[PBEsol] NiPtAs4 (space group P21/c), P-for-As substitution (next to 1 As, 2 Ni and 1 Pt), 1 in 16: substitution energy = -0.10 eV